| crystal | space group | system | functional | remark | result |
|---|---|---|---|---|---|
| LiUN2 | I41/amd | (001) surface, 13.8 Å film | LDA | - | density of states within about 0.2 eV of the Fermi energy 1.147 states/eV per atom; spin polarisation near the Fermi level 90.85 %; maximum site-projected spin moment 0.925 μ_B |
| (001)-oriented V₇W₂Mo₂ surface | C2/m, monoclinic | t_film = 11.4 Å | PBEsol | - | calculated Eg 0.00 eV |
| Lu₄SnGe₃O₁₄ | R3̄m, rhombohedral | - | r2SCAN | - | strong-absorption onset (α = 10 μm⁻¹) 5.431 eV; spectral reflectance at 589 nm 11.79 %; index of refraction at 589 nm 2.046; absorption index k at 589 nm 0.000; index of refraction at 193 nm 2.437; absorption index k at 193 nm 0.444 |
| stannite Cu2HgSiTe4 | I-42m | Bi substituting for Hg, 1 in 5 | HSE06 | - | calculated energy gap between occupied and unoccupied states 0.563 eV; net spin magnetic moment per cell 1 μ_B; maximum site-projected spin moment 0.281 μ_B |
| SrCaBi6 | P4/mmm | Cd substituting for Bi (next to 8 Bi and 4 Sr), 1 in 24 | LAK | doubtful | density of states within about 0.4 eV of the Fermi energy 0.490 states/eV per atom |
| (101̄1)-oriented Al₄HfZr₂C₆ surface | R3̄m, rhombohedral | t_film = 8.6 Å | HSEsol | doubtful: it includes the strain energy of another functional's geometry | surface energy γ 2.96 J/m2 |
| (101)-oriented SrRh₂Sn₂ surface | I4/mmm, tetragonal | t_film = 4.1 Å | PBEsol | - | electron work function 4.38 eV |
| CaLaPd₅P₂ | P4/mmm, tetragonal | Hf incorporated on the Ca sublattice, 1/4 substitution | vdW-DF2 | - | density of states within about 0.4 eV of the Fermi energy 0.305 states/eV per atom |
| Ba₂MgCd | P4/mmm, tetragonal | - | BEEF-vdW | - | calculated Eg 0.00 eV |
| (112̄0)-oriented TaAlN₂ surface | P3m1, trigonal | t_film = 4.7 Å | HSE06 | doubtful | calculated direct gap Eg,dir 0.783 eV |
| Y₂TiPt₃Al₄ | P4̄m2, tetragonal | neutral Al monovacancy (site 3 of 3), cell size N_atoms = 30 | PBEsol | - | density of states within about 0.4 eV of the Fermi energy 0.713 states/eV per atom |
| Ag₄Cu | - | thin film exposing the (001) face, ~11 Å slab cut parallel to the {103} planes of the tetragonal parent structure | r2SCAN | - | density of states within about 0.2 eV of the Fermi energy 0.285 states/eV per atom |
| CsLiI2 | P4/nmm | (001) surface, 10.5 Å film | r2SCAN | - | surface energy γ 0.07 J/m2 |
| ZrSnPt₂S₈ | P3̄m1, trigonal | neutral S monovacancy (site 4 of 4), cell size N_atoms = 36 | r2SCAN+D3(BJ) | - | calculated width of the largest electronic gap close to EF 0.391 eV; calculated energy gap between occupied and unoccupied states 0.391 eV |
| Mo₄Al₃ | I4/mmm, tetragonal | W incorporated on the Mo sublattice (next to 6 Al and 8 Mo), 1/20 substitution | HSE06 | - | density of states within about 0.4 eV of the Fermi energy 0.368 states/eV per atom |
| (110)-oriented IrPdCuGa surface | F4̄3m, cubic | t_film = 6.3 Å | r2SCAN | - | nearest-neighbor distance averaged over all atoms 2.550 Å; film thickness measured between the outermost atomic centers 4.411 Å; shortest interatomic contact 2.507 Å |
| MoRh₄Pt₄ | I4/mmm, tetragonal | - | r2SCAN+SOC | - | density of states within about 0.2 eV of the Fermi energy 0.970 states/eV per atom |
| LaTaGe | P4/nmm | - | r2SCAN | - | formation energy per atom -0.58 eV/atom |
| FeCo₈Ni₃ | P3̄1m, trigonal | neutral Co-on-Ni antisite (site 2 of 2), 36-atom cell, chemical potentials of the pure elements | MS0 | doubtful: it includes the strain energy of another functional's geometry | formation energy E_f -0.04 eV |
| RbO8 | C2/m | (100) surface, 10.5 Å film | HSE06 | - | calculated Eg 0.00 eV |
| Ga₄PAs₂Sb | Pm, monoclinic | neutral Sb monovacancy, cell size N_atoms = 32 | r2SCAN+rVV10 | doubtful: the moment doesn't fit the electron count, so bands are partly filled on this k-mesh | net spin magnetic moment per cell 0.500 μ_B; maximum site-projected spin moment 0.109 μ_B |
| Sc₂SbS | R3m, rhombohedral | neutral S monovacancy, 28-atom cell, chemical potentials of the pure elements | r2SCAN | - | formation energy E_f 4.93 eV |
| CuBS2 | I-42d | Sb substituting for Cu, 1 in 8 | HSE06 | - | calculated energy gap between occupied and unoccupied states 0.819 eV |
| FeCoNi₄S₈ | I4̄m2, tetragonal | - | r2SCAN | - | density of states within about 0.4 eV of the Fermi energy 0.493 states/eV per atom |